DFT results

Q: What does r²SCAN ΔSCF on r²SCAN+rVV10 geometries give for a C atom (in C5H15N2Si; bonded to 3 H and N; one of 4 alike) of the adsorbed product of the step O-H* + SiMe2(NMe2)2 → O-SiMe(NMe2)2* + CH4 on α-cristobalite SiO2(101) with 4.9 single silanols per nm² (coverage 0.61 per nm²) (remark: its lab check passed, but had no case like this; the product may have lower forms)?
A: The BE(C 1s) relative to E_vac of the surface prior to adsorption (single-line experimental calibration) is 291.10 eV.